Au on the Ga site (AuGa) in gallium nitride (charge -1, spin 1/2, about C3v symmetry, nucleus: N with 3 Ga at 1.92 Å and 1 Au at 2.15 Å, 2.15 Å from the atom with the most spin) was studied in HSE06, where its ¹⁴N A-tensor eigenvalue of smallest magnitude equals 17.3 MHz, its intermediate-magnitude principal value of the ¹⁴N hyperfine tensor equals 17.3 MHz, its ¹⁴N HFC tensor principal value of greatest magnitude equals 65.1 MHz and its core-polarization correction to the ¹⁴N Fermi-contact hyperfine coupling equals -16.1 MHz.